tetragonal CuCr4AlTe8 (I-4m2) / DFT-r2SCAN (remark: doubtful: the moment doesn't fit the electron count, so bands are partly filled on this k-mesh) / largest spin moment on one atom: 3.142 μB